r²SCAN gives Hf2SnSiO8 (I-4m2) (+4.5% biaxial strain in the (100) plane, other dimensions held) (remark: without LO-TO splitting) a highest zone-center phonon of 856 cm-1.
GGA-PBE gives Ge1 Ni1 Pt1 Si1 (P2₁/m, monoclinic) (ε = +3% along [100], all other strain components zero) a density of states within about 0.2 eV of the Fermi level of 0.367 states/eV per atom, an energy relative to the unstrained cell of 9.415 meV/atom and a uniaxial stress, positive in tension of 6.857 GPa.